Relaxed structures from a DFT study of the reaction AlI3* → AlI2* + I* on Al-terminated Al3Ti(110) precovered with 6.4 I per nm²

They can include metastable forms and reference structures, such as a clean host or a free molecule. Learned potentials proposed many of the starting structures, and made any amorphous part.

A slab (Al66I9Ti18), relaxed in rev-vdW-DF2 with the first 48 atoms held:
93
Lattice="10.842 0 0 -2.7105 12.9145 0 0 0 25" pbc="T T F"
Al 1.355 2.152 6
Al 4.066 2.152 6
Al 6.776 2.152 6
Al 9.487 2.152 6
Al -1.355 6.457 6
Al 1.355 6.457 6
Al 4.066 6.457 6
Al 6.776 6.457 6
Al -1.355 10.762 6
Al 1.355 10.762 6
Al 4.066 10.762 6
Al 6.776 10.762 6
Al 0 0 7.355
Ti 2.711 0 7.355
Al 5.421 0 7.355
Ti 8.132 0 7.355
Ti 0 4.305 7.355
Al 2.71 4.305 7.355
Ti 5.421 4.305 7.355
Al 8.132 4.305 7.355
Al 0 8.61 7.355
Ti 2.711 8.61 7.355
Al 5.421 8.61 7.355
Ti 8.131 8.61 7.355
Al 1.355 2.152 8.71
Al 4.066 2.152 8.71
Al 6.776 2.152 8.71
Al 9.487 2.152 8.71
Al -1.355 6.457 8.71
Al 1.355 6.457 8.71
Al 4.066 6.457 8.71
Al 6.776 6.457 8.71
Al -1.355 10.762 8.71
Al 1.355 10.762 8.71
Al 4.066 10.762 8.71
Al 6.776 10.762 8.71
Ti 0 0 10.066
Al 2.711 0 10.066
Ti 5.421 0 10.066
Al 8.132 0 10.066
Al 0 4.305 10.066
Ti 2.71 4.305 10.066
Al 5.421 4.305 10.066
Ti 8.132 4.305 10.066
Ti 0 8.61 10.066
Al 2.711 8.61 10.066
Ti 5.421 8.61 10.066
Al 8.131 8.61 10.066
Al 6.775 2.142 11.352
Al 1.355 2.158 11.377
Al 4.071 2.153 11.38
Al 9.484 2.153 11.387
Al 1.399 6.441 11.416
Al 4.096 6.441 11.374
Al -1.348 6.463 11.43
Al 6.776 6.468 11.394
Al 4.034 10.747 11.351
Al -1.354 10.778 11.368
Al 6.757 10.753 11.414
Al 1.346 10.743 11.587
Ti 2.73 0.046 12.678
Ti 0.033 4.304 12.713
Ti 8.143 0.035 12.843
Ti 5.439 4.275 12.842
Ti 2.752 8.579 12.774
Al 2.732 12.911 12.848
Al 0.031 0.068 12.884
Al 8.176 4.32 12.921
Al 5.436 8.597 12.851
Ti 8.179 8.636 12.874
Al 2.711 4.313 12.957
Al 0.013 8.514 13.01
Al 4.156 10.784 13.929
Al 6.816 2.166 13.973
Al 4.021 6.518 14.013
Al 6.893 6.48 14.029
Al -1.197 10.869 14.026
Al 1.432 2.125 14.064
Al 4.093 2.107 14.077
Al 9.507 2.218 14.091
Al 6.915 10.809 14.074
Al -1.29 6.282 14.23
Al 1.375 6.405 14.213
Al 0.839 12.333 15.083
I 2.332 9.889 15.61
I 5.417 5.095 15.879
I 7.164 8.717 15.904
I 5.571 12.261 16.033
I 0.138 2.206 16.443
I 9.066 5.693 16.741
I 4.664 1.232 16.792
I 1.919 6.251 16.78
I -1.032 11.251 16.815
